Calculated properties

According to r2SCAN meta-GGA, an O atom (bonded to 3 In and 1 Zn; 3.98 Å from the defect) at an O vacancy holding two H (charge 0; as two H on metals; the missing O was bonded to 2 In and 1 Ga; nearest metals Ga at 1.7 Å, In at 2.0 Å, In at 2.4 Å, Ga at 3.3 Å and Zn at 3.8 Å) in reduced-density amorphous InGaZnO₄ (ρ = 4.75 g cm⁻³) (remark: such values missed their lab check; a learned potential made the glass) has a nuclear quadrupole coupling constant C_Q of ¹⁷O of 0.81 MHz and an electric-field-gradient (EFG) asymmetry η of 0.67.